With r²SCAN, we obtain for BaNiCuP2 (I-4m2) a shear modulus of 39.5 GPa, a Young's modulus of 101 GPa, a Poisson ratio of 0.27, a density of 5.67 g/cm³, a hydrostatic bulk modulus of 74.2 GPa and a universal anisotropy index of 0.99.
Calculations on C18H32O22Y2 (P-1) with r2SCAN+rVV10 yield a shear modulus of 10.6 GPa, a Young's modulus of 28.0 GPa, a Poisson ratio of 0.32, a density of 1.83 g/cm³, a hydrostatic bulk modulus of 21.9 GPa and a universal anisotropy index of 4.6.
Calculations on Ti3Fe2Co (P4/mmm) with r²SCAN yield a shear modulus of 85.2 GPa, a Young's modulus of 211 GPa, a Poisson ratio of 0.24, a density of 6.61 g/cm³, a hydrostatic bulk modulus of 134 GPa and a universal anisotropy index of 0.04.
With r²SCAN, we obtain for YBiSiO5 (Pbca) a shear modulus of 62.7 GPa, a Young's modulus of 160 GPa, a Poisson ratio of 0.28, a density of 6.31 g/cm³, a hydrostatic bulk modulus of 119 GPa and a universal anisotropy index of 0.22.